Q: What does HSE06 give for InGa2P3 [I-4m2, No. 119] (temperature: 300)?
A: The HSE06 κph(300 K) along the crystallographic c axis from the Peierls–Boltzmann equation is 38.85 W m⁻¹ K⁻¹.